When the neutral Vac_Mo defect in Mo2ZnO4 [Fd-3m] (in the molybdenum-rich limit) is calculated with r2SCAN+U, the formation energy is 2.72 eV.
We ran r2SCAN+rVV10 on ZnAu3Na2 [R-3m] and found that its elongation of the equilibrium shape is 1, its flatness of the equilibrium shape is 1.08, its share of the equilibrium shape on its main form of face is 23 %, its mean surface energy of the equilibrium shape is 0.90 J/m², its formation energy of a 5 nm particle is -0.215 eV per atom and its sphericity of the equilibrium shape is 0.96.
We ran r2SCAN meta-GGA on Al18CdCo8Mn9 [C2/m] and found that its density is 5.59 g/cm³, its energy above competing phases is 71 meV/atom, its cohesive energy is 4.02 eV/atom and its states at Fermi level is 0.38 per eV per atom.
We ran r2SCAN meta-GGA on CdAg5Li2 (2 0 1) [Pbam] and found that its surface energy is 0.80 J/m².
We ran r2SCAN meta-GGA on Bi4As3Se (1 0 0) [Pm] and found that its adsorption energy of whole NH3 in r2SCAN is -0.12 eV.
We ran r2SCAN meta-GGA on the (001) surface of ThFe2Co3 [Cmmm] (slab: large) and found that its adsorption energy of O by r2SCAN is -2.205 eV.
We ran r2SCAN meta-GGA on Hg2MoO6Se (1 0 0) [Pbcm] and found that its ionization potential is 6.65 eV.
We ran r2SCAN+rVV10 on Pb3Ba3Li [C2/m] and found that its formation energy is -0.70 eV per atom.
When the neutral Vac_Ag defect in Ag3YTe3 [R-3] (in the silver-rich limit) is calculated with r2SCAN+rVV10, the formation energy is 0.40 eV.
We ran HSE06, as a correction to r2SCAN+rVV10 on CuLaBaTe3 (1 0 1) [Pnma] and found that its ionisation energy by HSE06 is 5.58 eV and its electron affinity by HSE06 at the most stable face is 4.22 eV.
We ran r2SCAN meta-GGA on the (10-12) surface of ScNi2Ga [P63/mmc] (no spin) and found that its work function is 3.88 eV.
We ran r2SCAN meta-GGA on the (105) surface of Ca2Eu2In2N [I41/amd] and found that its work function is 2.65 eV.
When Cu2Pd3Se4 [P21/c] is calculated with r2SCAN+rVV10 (remark: with most of the surface rearranged), the elongation of the equilibrium shape is 1.04, the flatness of the equilibrium shape is 1.08, the share of the equilibrium shape on its main form of face is 17 %, the mean surface energy of the equilibrium shape is 0.88 J/m², the formation energy of a 5 nm particle is -0.170 eV per atom and the sphericity of the equilibrium shape is 0.95.
We ran r2SCAN meta-GGA on InMoTi2 [Fm-3m] and found that its formation energy is -0.20 eV per atom.
We ran HSE06 hybrid DFT on Ga3LaCaOS6 [Cmm2] and found that its calculated band gap is 3.63 eV.
When NiNa2H4 [I4/mmm] is calculated with r2SCAN meta-GGA, the volume is 11.9 Å³ per atom.
We ran r2SCAN meta-GGA on BiAu3Sr2 [Imm2] and found that its bulk modulus is 52 GPa.
When AlInCu2TeS3 [P1] is calculated with a search for surface states (r2SCAN) (remark: may differ on a face or cut of like energy), the calculated semilocal surface band gap is 0.95 eV.
When GaZn2CuTe4 [I-42m] is calculated with HSE06 hybrid DFT, the formation energy is -0.52 eV per atom.
When BN4S4F3 [P21/c] is calculated with r2SCAN+rVV10, the bulk modulus is 14 GPa.
We ran r2SCAN meta-GGA on Sn2Cu2La [P4/nmm] and found that its net magnetic moment is 0.00 μB per atom.
When Mo12In11CoO48 [Cm] is calculated with r2SCAN+U, the largest atomic moment is 2.58 μB, the magnetisation is 0.11 T and the lead of parallel spins over the best other order is -2 meV per magnetic atom.
When Pb2Lu2O7 [Fd-3m] is calculated with HSE06 hybrid DFT, the calculated band gap is 2.30 eV.
We ran DFT (PBEsol) on Ac3P2S (1 0 5) [Immm] and found that its work function is 2.61 eV.
We ran r2SCAN meta-GGA on Ga2V5C3 [R-3m] and found that its shear modulus is 143 GPa and its Young's modulus is 348 GPa.
We ran band alignment (HSE06, as a correction to r2SCAN) on ZrSi2O6 (1 1 0) [C2/c] (remark: about 1.4 eV less on a face of like energy) and found that its barrier for electrons from InP by HSE06 is 2.80 eV.
When Zr5YN4 [C2/m] is calculated with DFT (PBEsol), the net magnetic moment is 0.00 μB per atom.
We ran r2SCAN+rVV10 on Sn2Cu2Sr [C2/m] and found that its formation energy is -0.39 eV per atom.
We ran r2SCAN+rVV10 on BiLu3Se2 [P-3m1] and found that its formation energy is -1.49 eV per atom.
When Al2CdAu7 (1 1 6) [I4/mmm] is calculated with r2SCAN meta-GGA, the surface energy is 0.90 J/m².
When FeMnB2 [Pmc21] (elements: metals) is calculated with r2SCAN meta-GGA, the energy of the cheapest swap of two unlike atoms is 0.07 eV.
When TlBiSe2 [R-3m] is calculated with HSE06 hybrid DFT, the calculated least direct gap is 0.50 eV and the calculated band gap with spin-orbit coupling is 0.12 eV.